First-principles data

rev-vdW-DF2 predicts that Pd3NiSb8 in R-3 has a density of states within about 0.4 eV of the Fermi level of 0.378 states/eV per atom.

SG4 gives substitutional Pb on the Sb site (Pb_Sb) in C1 Sb1 Ti6 in R-3 (1 out of 4) a density of states within about 0.4 eV of the Fermi level of 0.864 states/eV per atom.

r²SCAN+rVV10 predicts that Ti3Rh2NiGaAl2 in Amm2 (remark: doubtful: the average over energy may be far from the value at the Fermi level itself, and can even change the other way) has a density of states within about 0.4 eV of the Fermi level of 0.454 states/eV per atom.

HSE06+D3(BJ) predicts that the neutral vanadium vacancy (Vac_V) in Hf1 S6 V1 Zr1 in R3 (36-atom supercell) has a density of states within about 0.4 eV of the Fermi level of 0.127 states/eV per atom, a spin polarisation near the Fermi level of -35.51 %, a net spin moment of the cell of 1 μB and a largest spin moment on one atom of 0.402 μB.